compound  case  functional  remark  result
Si(100)-(2×1):Cl with one Cl on each dimer atom  etch step (*Si)2(*SiCl)Si• + Br2(g) → (*Si)2(*SiCl)SiBr + Br(g) (the dangling bond taking Br from Br2), lateral cell area of 1.18 nm²  RPBE//r2SCAN+rVV10  r2SCAN+rVV10 missed its lab check on barriers; no saddle was found; semilocal DFT tends to lower or remove radicals' barriers  overall energy barrier, desorption included (largest energy rise from any state to any later state) 0.11 eV
hydroxylated (101) surface of α-cristobalite SiO2, 4.9 OH nm⁻², all single silanols  reaction Ta-O-H* + Hf(NMe2)4 → Ta-O-Hf(NMe2)3* + HNMe2 (next cycle's ligand exchange; following O-H* + TaCl5 → O-TaCl4* + HCl and then O-TaCl4* + H2O → O-TaCl3(OH)* + HCl and then O-TaCl3(OH)* + H2O → O-TaCl2(OH)2* + HCl and then O-TaCl2(OH)2* + H2O → O-TaCl(OH)3* + HCl and then O-TaCl(OH)3* + H2O → O-Ta(OH)4* + HCl; the grafted Ta is bonded to one O and one OH of the surface), 1.63 nm² slab cell  HSE06-D3(BJ)//r2SCAN+rVV10  r2SCAN+rVV10 missed its lab check on barriers; no saddle was found  overall activation energy, largest rise from any state to a later one, with desorption included 0.72 eV
inward migration of carbon at the stepped (211) surface of iridium  carbon at 1.4 atoms per nm², moving from its lowest energy minimum at depths up to 2.15 Å to its lowest at depths of 2.15 to 4.3 Å  rev-vdW-DF2  -  ZPE-uncorrected overall barrier 2.57 eV; change in the energy barrier on including zero-point energy 0 eV; pre-exponential factor at 300 °C 5e+12 s⁻¹
hydroxylated monoclinic HfO2(-111), OH_t = 2.3 nm⁻² and OH_br = 2.3 nm⁻² (t = terminal, br = bridging)  etch step *Hf + *OH + HCl(g) + H2O(g) → *Hf-Cl + H2O(g) + H2O(g) (HCl turning OH into H2O, with H2O as the proton's relay), lateral cell area of 1.31 nm²  ωB97M-V//r2SCAN+rVV10  not checked against measurements; a better way to the gas may need less; no saddle was found; the barrier from the intact adsorbed state is unknown  overall energy barrier, desorption included (largest energy rise from any state to any later state) 2.59 eV